CdSr2As2 (space group Cmc21), (100) slab, film 4.4 angstroms in thickness | HSE06 | ⟨dNN⟩: 2.827 Å | vertical distance between the film's topmost and bottommost nuclei: 3.429 Å | minimum interatomic distance: 2.718 Å
GaNi2La2 (space group Cmmm), (100) slab, film 7.9 angstroms in thickness | r2SCAN | ⟨dNN⟩: 2.514 Å | vertical distance between the film's topmost and bottommost nuclei: 6.350 Å | minimum interatomic distance: 2.388 Å
SnHf2Se6 (space group P-31m), nanosheet, 1 ML | HSE06+D3 | ⟨dNN⟩: 2.677 Å | out-of-plane distance between the outermost atoms: 3.132 Å | length of lattice vector a: 6.537 Å
In4PtSc5 (space group P4/mmm), (101) slab, film 9.6 angstroms in thickness | r2SCAN | ⟨dNN⟩: 2.918 Å | vertical distance between the film's topmost and bottommost nuclei: 9.066 Å | minimum interatomic distance: 2.587 Å
GaZn2Ag (space group P4/mmm), (110) slab, film 7.2 angstroms in thickness | r2SCAN | ⟨dNN⟩: 2.700 Å | vertical distance between the film's topmost and bottommost nuclei: 5.034 Å | minimum interatomic distance: 2.655 Å
ordered Hf0.6Zr0.4C (space group I4/mmm), (110) slab, film 9.3 angstroms in thickness | r2SCAN | ⟨dNN⟩: 2.281 Å | vertical distance between the film's topmost and bottommost nuclei: 7.000 Å | minimum interatomic distance: 2.223 Å
RhNb (space group P21/m), (110) slab, film 9.5 angstroms in thickness | r2SCAN | ⟨dNN⟩: 2.575 Å | vertical distance between the film's topmost and bottommost nuclei: 7.874 Å | minimum interatomic distance: 2.512 Å
Ta3Zr2Ge4 (space group P21/c), (010) slab, film 6.9 angstroms in thickness | r2SCAN | ⟨dNN⟩: 2.630 Å | vertical distance between the film's topmost and bottommost nuclei: 5.636 Å | minimum interatomic distance: 2.528 Å
SnIn8 (space group I4/mmm), (110) slab, film 13.6 angstroms in thickness | r2SCAN | ⟨dNN⟩: 3.202 Å | vertical distance between the film's topmost and bottommost nuclei: 11.37 Å | minimum interatomic distance: 3.167 Å
ZrScGe (space group P4/nmm), (001) slab, film 15.0 angstroms in thickness | r2SCAN | ⟨dNN⟩: 2.866 Å | vertical distance between the film's topmost and bottommost nuclei: 12.62 Å | minimum interatomic distance: 2.812 Å
SnAg3Mg4 (space group R-3m), (11-20) slab, film 11.8 angstroms in thickness | r2SCAN | ⟨dNN⟩: 2.849 Å | vertical distance between the film's topmost and bottommost nuclei: 10.04 Å | minimum interatomic distance: 2.792 Å
ordered PbS0.25Se0.25Te0.5 (space group Cm), (010) slab, film 4.4 angstroms in thickness | PBEsol | ⟨dNN⟩: 2.844 Å | vertical distance between the film's topmost and bottommost nuclei: 2.863 Å | minimum interatomic distance: 2.697 Å
HfVO4 (space group P2/c), (010) surface, 15.3 Å film | HSE06 | ⟨dNN⟩: 1.872 Å | vertical distance between the film's topmost and bottommost nuclei: 14.62 Å | minimum interatomic distance: 1.765 Å
RuPd5GeSi2 (space group Amm2), (110) surface, 6.9 Å film | r2SCAN | ⟨dNN⟩: 2.367 Å | vertical distance between the film's topmost and bottommost nuclei: 6.315 Å | minimum interatomic distance: 2.232 Å
Ba2Ag2AsSb (space group P-6m2), (11-20) surface, 7.0 Å film | r2SCAN | ⟨dNN⟩: 2.859 Å | vertical distance between the film's topmost and bottommost nuclei: 5.203 Å | minimum interatomic distance: 2.568 Å
SnPbS2, thin film exposing the (10-10) face, ~8 Å thick ({211} of the parent cubic lattice), outermost Pb replaced by Zn | PBEsol | ⟨dNN⟩: 2.568 Å | out-of-plane distance between the outermost atoms: 7.231 Å | dNN between a substituted site and the rest of the film: 2.231 Å